First-principles data

HfO2 (space group Pca21, No. 29), complex formed by fluorine substituting for oxygen and nitrogen substituting for oxygen, charge -1, spin 1/2, on the O site with 3 Hf at a mean 2.10 Å and the O site with 4 Hf at a mean 2.18 Å, about C1 symmetry, nucleus: Hf with 7 O at 2.06 to 2.20 Å, 3.3 Å from the atom with the most spin by HSE06 (remark: hardly checked against measurements for such a metal; this charge is never the stable one; the electron may be partly the host's own; the orbital term is left out, and may be large; the isotropic part lacks core polarization) -> smallest-magnitude principal value of the ¹⁷⁷Hf hyperfine tensor -5.82 MHz, ¹⁷⁷Hf HFC principal value Aii (second largest in magnitude) -12.0 MHz, principal component of A(¹⁷⁷Hf) with the largest absolute value -12.8 MHz